Computed values

A (100) slab of CaNi2In2 (space group I4/mmm, No. 139) (8.6-Å-thick slab) was studied in r2SCAN meta-GGA, where its density of states within about 0.2 eV of the Fermi level equals 0.644 states/eV per atom.
A (010) slab of Ge6TeSe5 (space group Cm, No. 8) (11.9-Å-thick slab) was studied in PBE0@PBE, where its ionization potential equals 5.5 eV.
MgY2MnB (space group P4/mmm, No. 123) was studied in HSE06 hybrid DFT (remark: doubtful: the average over energy may be far from the value at the Fermi level itself, and can even change the other way), where its density of states within about 0.4 eV of the Fermi level equals 0.307 states/eV per atom.
Within DFT-LDA, Zn2Ge2P3As (space group C2) is found to have a formation energy of -0.2 eV/atom.
Ba2YB2O6Cl (space group P21/m, No. 11) was studied in GW (G0W0@HSE06), where its calculated widest gap near the Fermi level equals 6.529 eV and its calculated gap between filled and empty levels equals 6.529 eV.
Hf5TiCuTe2 (space group Amm2) was studied in DFT (PBEsol), where its volume equals 20 Å³/atom.
CoCu2 (space group P2/m, No. 10) was studied in r2SCAN meta-GGA, where its volume equals 11 Å³/atom.
A (0001) slab of HfSi2 (hafnium disilicide) (space group P6222, No. 180) (11.3-Å-thick slab) was studied in DFT-LDA (remark: doubtful: it includes the strain energy of another functional's geometry), where its surface energy equals 2.1 J/m2.
Within DFT-LDA, a (001) slab of Mg2La2Sb2N (space group I4/mmm, No. 139) (8.0-Å-thick slab) (remark: doubtful: it includes the strain energy of another functional's geometry) is found to have a surface energy of 0.5 J/m2.
A (10-10) slab of Cu3Sn2Bi (space group P63/mmc, No. 194) (7.3-Å-thick slab) was studied in r2SCAN meta-GGA, where its mean distance to the nearest neighbour equals 2.553 Å, its distance between the film's outermost nuclei equals 5.959 Å and its shortest distance between two atoms equals 2.424 Å.
Within AM05, a (110)-oriented film of Ti3Fe2Pd (≈8-Å-thick layer with the outermost Fe substituted by Co, indices in the ordered crystal's lattice basis) is found to have a density of states within about 0.2 eV of the Fermi level of 0.821 states/eV per atom.
Within vdW-DF-cx, ScAgGe (space group P-6m2) (remark: doubtful: it includes the strain energy of another functional's geometry) is found to have a formation energy of -0.5 eV/atom.
Within HSE06+D3(BJ), In6Te2Se3S (space group P3m1, No. 156) is found to have a calculated widest gap near the Fermi level of 0.923 eV and a calculated gap between filled and empty levels of 0.923 eV.
A (100) slab of Cd5S3Se2 (space group Immm, No. 71) (5.8-Å-thick slab) was studied in r2SCAN meta-GGA, where its work function equals 5.0 eV.
Within PBEsol+DMFT, the (010) surface of Fe2Pt3 (space group Fdd2) (6.5 Å film) is found to have a largest lasting moment of a d shell in the paramagnet of 2.954 μB and a largest instantaneous moment of a d shell of 3.065 μB.
The (110) surface of Ti2In3 (space group P4/m) (9.5 Å film) was studied in r2SCAN meta-GGA, where its surface energy equals 1.3 J/m2.
Within PET-OMAD-S (machine-learned potential), a Ta_{Nb}^{0} center in Ta6Nb (space group R-3, No. 148) (35-atom supercell, Ta-rich conditions) is found to have a formation energy of 0.0 eV.
Within PET-OMat-S (machine-learned potential), a V_{B}^{0} center in Ti2TaB6 (space group P-31m, No. 162) (27-atom simulation cell, with respect to the elemental phases) is found to have a formation energy of 2.2 eV.
Within optB88-vdW, a neutral Se vacancy (site 2 of 7) in NbW3SSe7 (space group Pm) (24-atom cell) is found to have a density of states within about 0.4 eV of the Fermi level of 0.406 states/eV per atom.
Within SOGGA, Hf2SiGeO8 (space group I-4m2) is found to have a volume of 11 Å³/atom.
Within HSE06 hybrid DFT, TaVSi (space group P-62m, No. 189) is found to have a formation energy of -0.8 eV/atom.
Within r²SCAN+D3(BJ), a freestanding sheet of YInSe3 (space group R3m, No. 160) (layer count 1) is found to have a formation energy of -1.4 eV/atom.
NbVS5 (space group P21/m, No. 11) was studied in HSE06+D3(BJ) (remark: doubtful: it includes the strain energy of another functional's geometry), where its formation energy equals -1.1 eV/atom.
Cu5Zn4In (space group P4/mmm, No. 123) was studied in HSE06 hybrid DFT, where its calculated band gap equals 0.0 eV.